Calculated properties

- TmCu3I3Cl3(11-21) (space group No. 162): r2SCAN surface energy per unit area 0.19 J/m^2
- ScHfOs$_2$ (space group #225), (3 1 1) surface plane: r2SCAN surface energy per unit area 2.61 J/m^2
- ScZr$_2$N$_2$ (space group #166), (01$\bar{1}$5) surface plane: r2SCAN+rVV10 surface energy per unit area 1.63 J/m^2
- Y2Sc3O7 (space group C2/m), (31-1) surface: r2SCAN surface energy per unit area 1.23 J/m^2
- Sr$_7$Ge$_2$Te$_3$ (space group #12), (1 0 $\bar{1}$) surface plane: r2SCAN+rVV10 surface energy per unit area 0.52 J/m^2
- MgZnHfO4 (space group P4122), (110) surface: r2SCAN surface energy per unit area 1.30 J/m^2
- Mg3B2N4 (space group P2/c), (11-2) surface: r2SCAN surface energy per unit area 0.77 J/m^2
- Ni$_3$Ga$_2$Ge (space group #191), (10$\bar{1}$3) surface plane, non-spin-polarized: r2SCAN surface energy per unit area 1.41 J/m^2